Ru(0001), with a quarter layer of O in hcp hollows (2×2), reaction MoCl5 → MoCl4* + Cl*, 1.01 nm² cell by rev-vdW-DF2//r2SCAN+rVV10 (remark: r2SCAN+rVV10 missed its lab check on barriers) => activation barrier relative to the adsorbed state 0.09 eV, transition-state level, with the zero of energy at the separated reactants -3.49 eV
model ruthenium native oxide, disordered RuO2 on Ru(0001), OH density 3.8 per nm², reaction Ti(NMe2)4 → Ti(NMe2)3* + NMe2* (Ti(NMe2)4 = tetrakis(dimethylamido)titanium), 1.57 nm² of surface per supercell by r2SCAN+rVV10 (remark: this method missed its lab check on barriers; includes a change of the surface's moments; includes a rearrangement of the surface; one patch of a glass that a learned potential made; other bonds change too) => activation barrier relative to the adsorbed state 1.34 eV
amorphous TiO2 with 4.1 OH per nm², carrying the product of O-H* + Mo(cht)(CO)3 → O-Mo(CO)3(cht·H)*, reaction Mo(CO)3(cht·H)* + H2 → MoH(CO)3* + cht·H2, 1.46 nm² cell by HSE06-D3(BJ)//r2SCAN+rVV10 (remark: not checked against measurements; one patch of a glass that a learned potential made) => activation barrier relative to the adsorbed state 1.05 eV, transition-state level, with the zero of energy at the separated reactants 0.92 eV, reaction energy with the products still adsorbed, referenced to the separated reactants -0.18 eV, reaction energy between isolated reactants and isolated products 0.74 eV, annealed-surface reaction energy, separated reactants to separated products 0.05 eV, ΔE_des (gaseous product) 0.92 eV
methylated a-SiO2 slab modeling SiOCH, bearing 2.8 Si-CH3 groups and 1.4 OH groups per nm², reaction C2H3O2* + NH3 → AcOH + NH2* at a full inhibitor layer of acetic acid (bound by AcOH + OH* → C2H3O2* + H2O; 0.7 per nm²), 1.45 nm² of surface per supercell by optB88-vdW//r2SCAN+rVV10 (remark: r2SCAN+rVV10 missed its lab check on layers' densities and losses; a higher saddle may lie on the way; one patch of a glass that a learned potential made; the slab may have a lower form) => activation barrier relative to the adsorbed state 0.65 eV, transition-state level, with the zero of energy at the separated reactants 0.26 eV
clean (100) surface of TiN, reaction Y(MeCp)3 → C18H20Y* + H* (by C-H scission, on the surface's metal atoms; Y(MeCp)3 = tris(methylcyclopentadienyl)yttrium), 1.16 nm² of surface per supercell by rev-vdW-DF2//r2SCAN+rVV10 (remark: r2SCAN+rVV10 missed its lab check on barriers) => activation barrier relative to the adsorbed state 1.17 eV, transition-state level, with the zero of energy at the separated reactants 0.25 eV
amorphous HfO2 with 6.7 OH per nm², reaction OH* + BuSH → SBu* + H2O (BuSH = butanethiol), 1.19 nm² cell by ωB97M-V//r2SCAN+rVV10 (remark: r2SCAN+rVV10 missed its lab check on barriers; one patch of a glass that a learned potential made) => activation barrier relative to the adsorbed state 0.77 eV, transition-state level, with the zero of energy at the separated reactants -0.39 eV
Si0.5Ge0.5(100)-(2×1), with one H on each dimer atom, reaction MoOCl4 → MoOCl3* + Cl* (opening one of the surface's Si-Ge bonds), 1.22 nm² cell by optB88-vdW//r2SCAN+rVV10 (remark: r2SCAN+rVV10 missed its lab check on barriers; a lower path may exist; a spin crossing wasn't calculated; a structure isn't fully relaxed; an electron probably moves on adsorption; its electronic state is in doubt; one random arrangement of the alloy; other bonds change too) => activation barrier relative to the adsorbed state 0.88 eV
clean Cu(111), reaction Mn(EtCp)2 → C14H17Mn* + H* (by C-H scission; Mn(EtCp)2 = bis(ethylcyclopentadienyl)manganese), 0.88 nm² of surface per supercell by rev-vdW-DF2//r2SCAN+rVV10 (remark: r2SCAN+rVV10 missed its lab check on barriers; crowded by its periodic images; includes a change of spin, on which the methods differ by about 1 eV) => activation barrier relative to the adsorbed state 0.74 eV
uncovered cubic TaN(100) in a distorted form, reaction hexyne → C6H9* + H* (by C-H scission, on the surface's metal atoms; hexyne = 3-hexyne), 1.54 nm² of surface per supercell by RPBE//r2SCAN+rVV10 (remark: r2SCAN+rVV10 missed its lab check on barriers; a structure isn't fully relaxed; its electronic state is in doubt; the ideal slab's distortion is peculiar to this cell) => activation barrier relative to the adsorbed state 1.45 eV, transition-state level, with the zero of energy at the separated reactants 0.52 eV
OH-terminated a-MoO3 (4.1 OH/nm²) as a model for molybdenum native oxide, reaction C6H11* + H2 → C6H12 + H* at a full inhibitor layer of 3-hexyne (bound by hexyne + H* → C6H11*; 2.7 per nm²), 1.46 nm² of surface per supercell by optB88-vdW//r2SCAN+rVV10 (remark: r2SCAN+rVV10 missed its lab check on layers' densities and losses; one patch of a glass that a learned potential made) => activation barrier relative to the adsorbed state 1.72 eV, transition-state level, with the zero of energy at the separated reactants 1.57 eV, reaction energy between isolated reactants and isolated products 0.18 eV
amorphous Ta2O5 with 4.7 OH per nm², carrying the product of O-H* + Ru(EtCp)(NC4H4) → O-Ru(EtCp)* + pyrrole, reaction Ru(EtCp)* + H2 → RuH* + EtCpH, 1.27 nm² cell by rev-vdW-DF2//r2SCAN+rVV10 (remark: not checked against measurements; a lower path may exist; one patch of a glass that a learned potential made; the slab has a lower form) => activation barrier relative to the adsorbed state 1.16 eV, transition-state level, with the zero of energy at the separated reactants 0.85 eV
hydroxylated h-La2O3(0001) with 10.0 OH nm⁻², reaction [C6H6N]* + MoCl5 → Cl* + [C6H6N]MoCl4 at a full inhibitor layer of aniline (bound by aniline + OH* → C6H6N* + H2O; 3.3 per nm²), less one molecule per cell,, 1.20 nm² of surface per supercell by rev-vdW-DF2//r2SCAN+rVV10 (remark: not checked against measurements; the adsorbed precursor is ionized, so this holds only at about one per cell; the slab has a lower form; the surface has many forms, and lower ones may exist) => activation barrier relative to the adsorbed state 0.15 eV